| Compound | System | Functional | Remark | Result |
|---|---|---|---|---|
| m-HfO2 (110) slab in vacuum (P21/c, 8 cation layers) | 2×1 surface cell, no adsorbates | r2SCAN+rVV10 | not checked against measurements | bond length averaged over cation layer 1 as counted from each of the two surfaces 2.063 Å; bond length averaged over cation layer 2 as counted from each of the two surfaces 2.122 Å; bond length averaged over cation layer 3 as counted from each of the two surfaces 2.117 Å; bond length averaged over cation layer 4 as counted from each of the two surfaces 2.123 Å |
| freestanding (001)-oriented ZrO2 thin film 6 cation layers thick, cut from the ferroelectric orthorhombic Pca2_1 phase | polar axis [001], positive face: F⁻ added, negative face: O → F, 1 each per 27 Å² | r2SCAN+rVV10 | not checked against measurements | mean bond length in cation plane 1 from the P+ surface 2.076 Å; mean bond length in cation plane 2 from the P+ surface 2.158 Å; mean bond length in cation plane 3 from the P+ surface 2.149 Å; mean bond length in cation plane 4 from the P+ surface 2.150 Å; mean bond length in cation plane 5 from the P+ surface 2.149 Å; mean bond length in cation plane 6 from the P+ surface 2.101 Å |
| m-Hf0.5Zr0.5O2 (-111) slab in vacuum (P21/c, 5 cation layers) | alternating Hf and Zr planes, 3 NH3 adsorbed per 44 Å² cell on each surface | r2SCAN+rVV10 | not checked against measurements; sensitive to the arrangement of H | bond length averaged over cation layer 1 counting inward from the surface with the higher vacuum level E_vac 2.149 Å; bond length averaged over cation layer 2 counting inward from the surface with the higher vacuum level E_vac 2.133 Å; bond length averaged over cation layer 3 counting inward from the surface with the higher vacuum level E_vac 2.133 Å; bond length averaged over cation layer 4 counting inward from the surface with the higher vacuum level E_vac 2.133 Å; bond length averaged over cation layer 5 counting inward from the surface with the higher vacuum level E_vac 2.148 Å |